Calculated properties

Calculations on the gas-phase reaction SnEtCl3 → SnEtCl2 + Cl with PBE0-D3(BJ) yield a d(Sn-Cl) to the leaving ligand in the reactant of 2.317 Å, a total bond order to the leaving ligand (Wiberg-Mayer analysis) of 0.82, a relaxed force constant of the bond that breaks of 225 N/m, a q_Bader(LG), reactant (LG = leaving group) of -0.57 e and an unrelaxed electronic dissociation energy of 379 kJ/mol.